Simulation summary

Interstitial carbon in rutile tin dioxide in P4_2/mnm (with the pure elements as reservoirs) was studied in rev-vdW-DF2 with HSE06 band edges (remark: a lower state may be missing; an unsure finite-size correction; not checked against measurements), where its E_form (EF at midgap) equals 0.49 eV and its stable charge state q at midgap EF equals 4 e. The band of the O-H stretch of hydrogen-bonded OH bonded to three La (one mode per cell) on hydroxyl-terminated hexagonal La2O3(0001) with a surface OH density of 10.0 nm⁻² (1.2 nm² cell) was studied in rev-vdW-DF2 (remark: not checked against measurements; one of several forms of this termination), where its integrated IR absorption intensity per cell, polarised along the surface normal equals 14 km/mol. Tetraisopropoxohafnium adsorbed on a full inhibitor layer of bis(dimethylamino)dimethylsilane (bound by SiMe2(NMe2)2 → SiC4H12N* + C2H6N*; 1.3 per nm²), less one molecule per cell, on pristine W(110) (1.48 nm² cell) was studied in transition-state theory on rev-vdW-DF2//r2SCAN+rVV10 (remark: not checked against measurements; with estimated vibrations), where its Arrhenius activation energy Ea,des for desorption of the intact molecule, T = 250 °C equals 2.46 eV, its log10[k_des,mol (s⁻¹)] at 150 °C equals -6.7, its log10[k_des,mol (s⁻¹)] at 250 °C equals -1.1 and its log10[k_des,mol (s⁻¹)] at 350 °C equals 2.7. ZrO2, tetragonal, S.G. P42/nmc, cation sites 3.12% Sr and 3.12% W (stress-free, one quasi-random Zr30SrWO64 cell) was studied in r2SCAN+rVV10, where its crystal volume per cation-sublattice site equals 34.00 Å^3. Within r2SCAN, an In atom (with a share of the trapped electrons; neighbours O at 2.06, 2.08 and 2.15 Å; nearest metal In at 2.77 Å; 2.06 Å from the defect) at an O vacancy holding one H (charge -1; as H on metal; the missing O was bonded to 2 In and 1 Zn; nearest metals In at 2.1 Å, In at 2.1 Å, Zn at 2.2 Å, Zn at 2.7 Å and Zn at 3.6 Å) in reduced-density amorphous InGaZnO4 (ρ = 4.75 g cm⁻³) (remark: such values missed their lab check, which had only other elements; a learned potential made the glass; metals trap two of the electrons, and in HSE06 such forms are almost never as stable as charge +1) is found to have a nuclear quadrupole interaction constant C_Q(¹¹⁵In) of -243 MHz and a quadrupolar asymmetry parameter ηQ of 0.43. Within HSE06 on r2SCAN geometries, an O atom (of a hydroxyl; neighbours In at 2.22 Å (which has 6 O), In at 2.28 Å (5 O), In at 2.30 Å (5 O); H at 1.007 Å; 1.01 Å from the defect) at interstitial H (charge +1; as a hydroxyl; nearest metals In at 2.7 Å, Ga at 2.7 Å, In at 2.7 Å, In at 2.8 Å and In at 2.9 Å) in amorphous phase of In-Ga-Zn-O with 4:1:1 cation stoichiometry (remark: such values missed their lab check; a learned potential made the glass) is found to have a NQCC C_Q for ¹⁷O of -4.07 MHz and a quadrupolar asymmetry parameter ηQ of 0.74. Within RPBE//r2SCAN+rVV10, a full inhibitor layer of pivalic acid (bound by tBuCOOH → C5H9O2* + ½ H2) on clean TiN(100) surface (1.78 nm² cell, 3.9 molecules per nm²) (remark: r2SCAN+rVV10 missed its lab check on layers' densities and losses; its electronic state is in doubt) is found to have a mean ΔEr per molecule of -0.51 eV and a reaction energy for refilling the vacancy left by the most weakly bound molecule of 2.33 eV. Within r2SCAN+rVV10, tricarbonyl(2,3-dimethylbutadiene)ruthenium adsorbed on a full inhibitor layer of trimethoxy(propyl)silane (bound by Si(nPr)(OMe)3 → SiC6H15O3* + ½ H2; 1.9 per nm²) on pristine Ru(0001) (1.57 nm² cell) is found to have a d_min(O_molecule–H_inhibitor) of 2.42 angstrom, a vertical position of the precursor's Ru atom relative to the topmost non-hydrogen atom of the unperturbed layer, positive above of 1.6 angstrom and an adsorbate net charge from Bader analysis of -0.02 e.